r²SCAN with half a core hole run on non-crystalline In–Ga–Zn oxide with [In]:[Ga]:[Zn] = 5:1:6, hydroxyl's O at interstitial H (charge +1) (remark: such values missed their lab check; a learned potential made the glass; some sites include a lasting rearrangement of the glass) finished: normalized first moment of the O K-edge absorption spectrum over 528–548 eV (1 eV broadening, calibrated to the measured ZnO peak, 16-site average) = 539.86 eV, spectral centre of mass of the O K-edge absorption (528 to 548 eV, 1 eV smearing, calibrated using the measured peak of ZnO, minimum among 16 sites) = 539.46 eV, maximum over 16 sites of the intensity-weighted mean energy of the O K-edge absorption in the 528–548 eV range, with 1 eV broadening and calibration to the measured ZnO peak = 540.16 eV, 1σ spread of the O K-edge absorption centroid over 16 sites = 0.19 eV, O K-edge XAS centroid (528–548 eV, 1 eV broadening, calibrated to the measured ZnO peak), averaged over the 8 sites bonded to 2 In and 1 Zn = 539.77 eV, O K-edge XAS centroid (528–548 eV, 1 eV broadening, calibrated to the measured ZnO peak), averaged over the 5 sites bonded to 1 In and 2 Zn = 539.97 eV
r²SCAN with half a core hole run on amorphous In-Zn oxide (In:Zn = 1:3), O atom (of those within 4 Å) whose 1s level changes most at an O vacancy (charge +2) (remark: such values missed their lab check; a learned potential made the glass; some sites include a lasting rearrangement of the glass) finished: O K-edge XAS centroid (528–548 eV, 1 eV broadening, calibrated to the measured ZnO peak), averaged over the 6 sites bonded to 1 In and 3 Zn = 538.69 eV, O K-edge NEXAFS centroid position (528 to 548 eV, broadened by 1 eV, energy axis calibrated on the experimental ZnO peak, mean of the 3 absorbing sites with a first coordination shell of 4 Zn) = 538.67 eV, ΔE_onset at the O K absorption edge (same atom, with defect minus without), mean over 16 sites = -0.27 eV, O K-edge XANES onset shift vs. the same atom without the defect (min of 16 sites) = -1.07 eV, O K-edge XANES onset shift vs. the same atom without the defect (max of 16 sites) = 0.53 eV, O K-edge NEXAFS onset shift scatter (1σ, N = 16 sites) = 0.43 eV